Calculated properties

With rev-vdW-DF2, we obtain for tetragonal pentavanadium trisilicide a site-resolved spin magnetic moment of V of 0.00 Bohr magnetons.
Calculations on C15 ZrV$_{2}$ in Fd-3m, cubic with r2SCAN+rVV10 yield a site-resolved spin magnetic moment of V of 1.12 Bohr magnetons.
Calculations on O18 Pb2 Se5 V3 in Pnma, orthorhombic with revPBE+D3 (remark: D3 may have made this false) yield a site-resolved spin magnetic moment of V of 0.66 Bohr magnetons.
Calculations on A15 V3Sn in Pm-3n with LAK yield a site-resolved spin magnetic moment of V of 1.70 Bohr magnetons.